Simulation summary

r²SCAN run on interstitial N2 molecule in InGaZnO4 (amorphous, low density, 5.53 g/cm³), 0 charge state, N2 molecule, neither N coordinated to a metal cation (remark: a learned potential made the glass) finished: r(N–N) = 1.096 angstrom, highest harmonic LVM wavenumber of the defect in a rigid host = 2375 cm⁻¹, mean Bader charge on those nitrogen atoms = -0.04 e